When tetragonal zirconium zinc germanide ZrZn2Ge [I4/mmm] is calculated with MS-PBEl, the near-Fermi-level density of states (DOS, window half-width ≈ 0.2 eV) is 0.506 states/eV per atom and the average v_F is 4.912 10⁵ m/s.

When orthorhombic intermetallic MoRu [Pmma] is calculated with LDA (VWN), the near-Fermi-level density of states (DOS, window half-width ≈ 0.2 eV) is 1.175 states/eV per atom and the average v_F is 3.738 10⁵ m/s.

We ran HSE06 on cubic intermetallic HfNiBi [F-43m] (biaxially strained by +1.5% in the (110) plane) and found that its near-Fermi-level density of states (DOS, window half-width ≈ 0.2 eV) is 0.444 states/eV per atom, its average v_F is 6.365 10⁵ m/s, its strain-induced change in total energy is 4.191 meV atom⁻¹ and its mean in-plane stress (negative in compression) is 2.364 GPa.

We ran r²SCAN+rVV10 on rhombohedral cadmium nickel silicide Cd2Ni3Si [R-3m] and found that its near-Fermi-level density of states (DOS, window half-width ≈ 0.2 eV) is 0.382 states/eV per atom.

We ran LDA on rhombohedral scandium nitride Sc3N2 [R-3m] and found that its near-Fermi-level density of states (DOS, window half-width ≈ 0.2 eV) is 0.595 states/eV per atom.

We ran PBEsol on tetragonal intermetallic YHf2Rh3 [P4/mmm] and found that its near-Fermi-level density of states (DOS, window half-width ≈ 0.2 eV) is 0.794 states/eV per atom.

We ran r2SCAN on tetragonal intermetallic MoAl2Cu [P4/mmm] and found that its near-Fermi-level density of states (DOS, window half-width ≈ 0.2 eV) is 0.501 states/eV per atom, its Drude plasma energy ħω_p averaged over directions is 6.366 eV, its Drude plasma frequency for light polarized in the basal plane is 6.247 eV, its intraband plasma energy for polarisation parallel to the c axis is 6.596 eV, its ρ × λ (directional average) is 8.426 10⁻¹⁶ Ω m² and its basal-plane resistivity scaling figure of merit (ρ_0λ) is 8.524 10⁻¹⁶ Ω m².

We ran LDA on Y3PdAg2 [P4/mmm] (at 1 GPa) and found that its near-Fermi-level density of states (DOS, window half-width ≈ 0.2 eV) is 0.727 states/eV per atom.

We ran OFR2 on tetragonal scandium lithium antimonide ScLi2Sb [P4/mmm] and found that its near-Fermi-level density of states (DOS, window half-width ≈ 0.2 eV) is 0.309 states/eV per atom and its average v_F is 4.008 10⁵ m/s.

When orthorhombic Co2N (dicobalt nitride) [Pnnm] (shear strain of +1.8% between the [010] and [100] directions) is calculated with LAK, the near-Fermi-level density of states (DOS, window half-width ≈ 0.2 eV) is 0.751 states/eV per atom.

When IrPdSi2 [Pmn21] is calculated with PBEsol, the near-Fermi-level density of states (DOS, window half-width ≈ 0.2 eV) is 0.178 states/eV per atom, the shear modulus (VRH average) is 98.81 GPa, the isotropic Young's modulus in the Voigt–Reuss–Hill (VRH) scheme is 255.8 GPa, the Poisson's ratio (Voigt–Reuss–Hill average) is 0.294, the polycrystalline longitudinal sound velocity is 5.734 km s⁻¹ and the speed of sound (shear waves, polycrystal) is 3.096 km s⁻¹.

When Pt7Ni2 [P-31m] (+0.8% biaxial strain in the (11-20) plane) is calculated with PBEsol, the near-Fermi-level density of states (DOS, window half-width ≈ 0.2 eV) is 1.594 states/eV per atom, the spin polarisation of the electronic states near the Fermi level is -41.18 %, the maximum local spin moment is 0.886 Bohr magnetons, the strain-induced change in total energy is 2.234 meV atom⁻¹ and the mean in-plane stress (negative in compression) is 3.134 GPa.

We ran HSE06 on hexagonal intermetallic ZrCuAl [P63/mmc] (same cell size and shape as TiCuAl) and found that its near-Fermi-level density of states (DOS, window half-width ≈ 0.2 eV) is 0.606 states/eV per atom.

When cubic intermetallic LuPd [Pm-3m] (same cell size and shape as ScPd) is calculated with LDA, the near-Fermi-level density of states (DOS, window half-width ≈ 0.2 eV) is 0.520 states/eV per atom and the average v_F is 8.052 10⁵ m/s.

We ran HSE06 on orthorhombic intermetallic Mg2RuZn [Imm2] and found that its near-Fermi-level density of states (DOS, window half-width ≈ 0.2 eV) is 0.398 states/eV per atom and its average v_F is 5.685 10⁵ m/s.

When Cr4C5 [I4/m] is calculated with HSE06, the near-Fermi-level density of states (DOS, window half-width ≈ 0.2 eV) is 0.457 states/eV per atom.

When TiNbIr6 [P4/mmm] is calculated with PBEsol, the near-Fermi-level density of states (DOS, window half-width ≈ 0.2 eV) is 0.515 states/eV per atom, the shear modulus (VRH average) is 208.8 GPa, the isotropic Young's modulus in the Voigt–Reuss–Hill (VRH) scheme is 518.9 GPa, the C11 is 530.7 GPa, the C12 is 239.0 GPa and the C13 is 238.7 GPa.

We ran HSE06 on trigonal intermetallic Y2Pt3NiAl2 [P3m1] and found that its near-Fermi-level density of states (DOS, window half-width ≈ 0.2 eV) is 0.426 states/eV per atom.

When body-centered cubic molybdenum ((111) in-plane biaxial strain of +1.6%, no out-of-plane cell relaxation) is calculated with HSE06, the near-Fermi-level density of states (DOS, window half-width ≈ 0.2 eV) is 0.451 states/eV per atom and the average v_F is 9.406 10⁵ m/s.

We ran vdW-DF on hexagonal tantalum germanide TaGe [P-6m2] and found that its near-Fermi-level density of states (DOS, window half-width ≈ 0.2 eV) is 0.474 states/eV per atom and its average v_F is 5.849 10⁵ m/s.

We ran HSE06 on orthorhombic intermetallic AgCu2Al [Ama2] and found that its near-Fermi-level density of states (DOS, window half-width ≈ 0.2 eV) is 0.274 states/eV per atom.

When tetragonal intermetallic RhNi2Mg3 [P4/mmm] is calculated with PBEsol+SOC, the near-Fermi-level density of states (DOS, window half-width ≈ 0.2 eV) is 0.387 states/eV per atom.

When tetragonal zirconium palladium nickel silicide ZrPdNiSi2 [I-4m2] is calculated with HISS, the near-Fermi-level density of states (DOS, window half-width ≈ 0.2 eV) is 0.347 states/eV per atom, the shear modulus (VRH average) is 79.21 GPa, the isotropic Young's modulus in the Voigt–Reuss–Hill (VRH) scheme is 208.2 GPa, the C11 is 252.4 GPa, the C12 is 131.0 GPa and the C13 is 155.6 GPa.

When Pt2CuAl3 [P-3m1] is calculated with LDA, the near-Fermi-level density of states (DOS, window half-width ≈ 0.2 eV) is 0.208 states/eV per atom.

We ran rVV10 on 3R-NbS2 [R3m] (+1% biaxial strain in the (0001) plane) and found that its near-Fermi-level density of states (DOS, window half-width ≈ 0.2 eV) is 1.040 states/eV per atom, its average v_F is 1.986 10⁵ m/s, its strain-induced change in total energy is 2.900 meV atom⁻¹ and its mean in-plane stress (negative in compression) is 2.163 GPa.

When tetragonal intermetallic Sc2CoAg [P4/mmm] (at 6 GPa) is calculated with r²SCAN+SOC, the near-Fermi-level density of states (DOS, window half-width ≈ 0.2 eV) is 0.549 states/eV per atom, the maximum local spin moment is 1.241 Bohr magnetons and the maximum on-site orbital magnetic moment (absolute value) is 0.041 Bohr magnetons.

We ran optB88-vdW on cubic calcium magnesium nitride Ca3MgN [Pm-3m] and found that its near-Fermi-level density of states (DOS, window half-width ≈ 0.2 eV) is 0.710 states/eV per atom.

We ran r²SCAN+SOC on orthorhombic intermetallic Ti2Ta [Cmcm] (same cell size and shape as Ti2V) and found that its near-Fermi-level density of states (DOS, window half-width ≈ 0.2 eV) is 1.004 states/eV per atom.

We ran r2SCAN on cubic intermetallic PtAg3 [Pm-3m] (at 4 GPa) (remark: doubtful) and found that its near-Fermi-level density of states (DOS, window half-width ≈ 0.2 eV) is 0.255 states/eV per atom.

We ran BLYP on orthorhombic intermetallic Ag3Al5 [Fmm2] (remark: doubtful) and found that its near-Fermi-level density of states (DOS, window half-width ≈ 0.2 eV) is 0.348 states/eV per atom.

We ran r²SCAN+D3(BJ)+SOC on orthorhombic niobium tungsten titanium silicide NbWTi2Si4 [Pmm2] and found that its near-Fermi-level density of states (DOS, window half-width ≈ 0.2 eV) is 0.487 states/eV per atom.

We ran r²SCAN+SOC on monoclinic intermetallic PdAuZn [Cm] and found that its near-Fermi-level density of states (DOS, window half-width ≈ 0.2 eV) is 0.218 states/eV per atom.